Computed values

GGA-PBEsol gives Mg$_{3}$HfAu$_{4}$ (P4/mmm) a formation enthalpy of -0.57 eV atom⁻¹.